Calculated properties

Task: estimate the HSE06 + SOC result for n-type carriers in monoclinic Sr2GeF8 (space group C2/m, #12).
Answer: highest power factor over relaxation time (300 K) 3.4 ×10¹⁰ W/(m K² s), highest power factor over relaxation time (600 K) 9.4 ×10¹⁰ W/(m K² s) and highest power factor over relaxation time (900 K) 17 ×10¹⁰ W/(m K² s)

Task: estimate the r²SCAN + SOC result for hole transport in tetragonal MgBeS2 (space group I-42d, #122).
Answer: highest power factor over relaxation time (300 K) 19 ×10¹⁰ W/(m K² s), highest power factor over relaxation time (600 K) 51 ×10¹⁰ W/(m K² s) and highest power factor over relaxation time (900 K) 71 ×10¹⁰ W/(m K² s)

Task: estimate the r²SCAN + SOC result for hole transport in tetragonal TaN (tantalum mononitride) (space group I41md, #109) (remark: The undoped crystal's own electrons and holes change the coefficient by 10 μV/K or more up to 10¹⁸ per cm³ at 600 K and up to 10¹⁹ at 900 K, and the second set's often at heavier doping and lower temperature too. Those values hang on the gap, and on giving electrons and holes the same relaxation time. r2SCAN usually makes a gap too narrow. HSE06 gives these bands a gap of 0.75 eV).
Answer: highest power factor over relaxation time (300 K) 8.3 ×10¹⁰ W/(m K² s), highest power factor over relaxation time (600 K) 31 ×10¹⁰ W/(m K² s) and highest power factor over relaxation time (900 K) 59 ×10¹⁰ W/(m K² s)

Task: estimate the HSE06 + SOC result for n-type carriers in tetragonal ZrOTe (space group P4/nmm, #129).
Answer: highest power factor over relaxation time (300 K) 20 ×10¹⁰ W/(m K² s), highest power factor over relaxation time (600 K) 52 ×10¹⁰ W/(m K² s) and highest power factor over relaxation time (900 K) 77 ×10¹⁰ W/(m K² s)

Task: estimate the r²SCAN + SOC result for electrons in Cs2HgF4 (space group I4/mmm).
Answer: highest power factor over relaxation time (300 K) 3.3 ×10¹⁰ W/(m K² s), highest power factor over relaxation time (600 K) 9.3 ×10¹⁰ W/(m K² s) and highest power factor over relaxation time (900 K) 17 ×10¹⁰ W/(m K² s)

Q: What does r²SCAN + SOC give for holes in AgAsO3 (space group C2/m) (remark: The undoped crystal's own electrons and holes change the coefficient by 10 μV/K or more up to 10¹⁹ per cm³ at 900 K, and the second set's often at heavier doping and lower temperature too. Those values, of which some even have their sign reversed, hang on the gap, and on giving electrons and holes the same relaxation time. r2SCAN usually makes a gap too narrow. HSE06 gives these bands a gap of 1.97 eV)?
A: The highest power factor over relaxation time (300 K) is 14 ×10¹⁰ W/(m K² s), the highest power factor over relaxation time (600 K) is 28 ×10¹⁰ W/(m K² s) and the highest power factor over relaxation time (900 K) is 38 ×10¹⁰ W/(m K² s).

Q: What does HSE06 + SOC give for electrons in K5Te3 (space group I4/m)?
A: The highest power factor over relaxation time (300 K) is 28 ×10¹⁰ W/(m K² s), the highest power factor over relaxation time (600 K) is 38 ×10¹⁰ W/(m K² s) and the highest power factor over relaxation time (900 K) is 44 ×10¹⁰ W/(m K² s).

Task: estimate the r²SCAN + SOC result for electrons in CaSc2O4 (space group Pnma).
Answer: highest power factor over relaxation time (300 K) 5.0 ×10¹⁰ W/(m K² s), highest power factor over relaxation time (600 K) 13 ×10¹⁰ W/(m K² s) and highest power factor over relaxation time (900 K) 22 ×10¹⁰ W/(m K² s)

Task: estimate the r²SCAN + SOC result for n-type carriers in tetragonal ZnGaAlSe4 (space group I-4, #82).
Answer: highest power factor over relaxation time (300 K) 5.3 ×10¹⁰ W/(m K² s), highest power factor over relaxation time (600 K) 18 ×10¹⁰ W/(m K² s) and highest power factor over relaxation time (900 K) 35 ×10¹⁰ W/(m K² s)

Task: estimate the HSE06 + SOC result for hole transport in monoclinic BaAgBiSe3 (space group P21/m, #11).
Answer: highest power factor over relaxation time (300 K) 8.5 ×10¹⁰ W/(m K² s), highest power factor over relaxation time (600 K) 12 ×10¹⁰ W/(m K² s) and highest power factor over relaxation time (900 K) 15 ×10¹⁰ W/(m K² s)

Task: estimate the r²SCAN + SOC result for hole transport in triclinic NbSe2Br2 (space group P-1, #2) (remark: The undoped crystal's own electrons and holes change the coefficient by 10 μV/K or more up to 10¹⁸ per cm³ at 900 K, and the second set's often at heavier doping and lower temperature too. Those values hang on the gap, and on giving electrons and holes the same relaxation time. r2SCAN usually makes a gap too narrow. HSE06 gives these bands a gap of 1.84 eV).
Answer: highest power factor over relaxation time (300 K) 9.6 ×10¹⁰ W/(m K² s), highest power factor over relaxation time (600 K) 15 ×10¹⁰ W/(m K² s) and highest power factor over relaxation time (900 K) 15 ×10¹⁰ W/(m K² s)

Q: What does HSE06 + SOC give for hole transport in monoclinic YSb3S6 (space group P21/m, #11)?
A: The highest power factor over relaxation time (300 K) is 6.2 ×10¹⁰ W/(m K² s), the highest power factor over relaxation time (600 K) is 10 ×10¹⁰ W/(m K² s) and the highest power factor over relaxation time (900 K) is 14 ×10¹⁰ W/(m K² s).

Task: estimate the r²SCAN + SOC result for hole transport in 9R-barium metasilicate.
Answer: highest power factor over relaxation time (300 K) 5.1 ×10¹⁰ W/(m K² s), highest power factor over relaxation time (600 K) 11 ×10¹⁰ W/(m K² s) and highest power factor over relaxation time (900 K) 16 ×10¹⁰ W/(m K² s)

Task: estimate the r²SCAN + SOC result for holes in BaS3O9 (space group P21) (remark: The holes are so heavy that they may hop rather than move in bands, which the calculation assumes).
Answer: highest power factor over relaxation time (300 K) 2.2 ×10¹⁰ W/(m K² s), highest power factor over relaxation time (600 K) 1.3 ×10¹⁰ W/(m K² s) and highest power factor over relaxation time (900 K) 1.0 ×10¹⁰ W/(m K² s)

Q: What does HSE06 + SOC give for holes in Bi3AsSe3 (space group P21/m)?
A: The highest power factor over relaxation time (with a coefficient of at least 100 microvolt per K, 300 K) is 6.6 ×10¹⁰ W/(m K² s) and the highest power factor over relaxation time (with a coefficient of at least 100 microvolt per K, 600 K) is 27 ×10¹⁰ W/(m K² s).

Q: What does r²SCAN + SOC give for n-type carriers in vimsite (calcium metaborate dihydrate)?
A: The highest power factor over relaxation time (300 K) is 3.1 ×10¹⁰ W/(m K² s), the highest power factor over relaxation time (600 K) is 8.5 ×10¹⁰ W/(m K² s) and the highest power factor over relaxation time (900 K) is 15 ×10¹⁰ W/(m K² s).